Crystal	Symmetry	Method	Result
Y3Co2Ni7	R-3m	r²SCAN	per-atom electron population of the occupied Y(4d) states 2.3; centroid of the occupied Y 4d PDOS (E_F = 0) -2.68 eV; per-atom electron population of the occupied Co(3d) states 7.8; centroid of the occupied Co 3d PDOS (E_F = 0) -2.62 eV; per-atom electron population of the occupied Ni(3d) states 8.8; centroid of the occupied Ni 3d PDOS (E_F = 0) -2.09 eV
C27H26O5S	P1	r²SCAN+rVV10	per-atom electron population of the occupied S(3p) states 4.0; occupied S 3p band centre relative to the VBM -2.08 eV